Computed values

Compound  Case  Method  Remark  B 1s initial-state shift vs. B bound to 3 Cl in BCl₃(g) [eV]
bare α-Al2O3(0001)  B atom (in BCl2; bonded to 2 Cl, and to O of the surface) of the adsorbed product of the step BCl3 → BCl2* + Cl*, coverage 0.73 per nm²  r2SCAN ΔSCF on r2SCAN+rVV10 geometries  not checked against measurements; the product may have lower forms  0.68